Calculated properties

crystal	space group	theory	remark	K/G	compressional wave velocity [km/s]	transverse elastic wave velocity vt [km/s]	vm [km/s]	θD [K]	minimum phonon thermal conductivity [W/m·K]
Pd3Ge	Immm	r²SCAN	metallic, and in good metals electrons carry most of the heat	4.69	4.35	1.78	2.01	243	0.72